{"formula": "YRh₂B₂C", "sg": "I4/mmm", "case": "at 5 GPa", "xc": "DFT-HSE06", "calculated band gap [eV]": 0.0}
{"formula": "GeAsS₃", "sg": "C2/m", "case": "on the lattice of SiAsS3", "xc": "DFT-HSE06", "calculated band gap [eV]": 2.1}
{"formula": "VCu", "sg": "P4/mmm", "xc": "DFT-HSE06", "calculated band gap [eV]": 0.0}
{"formula": "K2Cu2STe", "sg": "Amm2", "case": "on the lattice of Rb2Cu2STe", "xc": "DFT-r2SCAN", "calculated band gap [eV]": 1.6}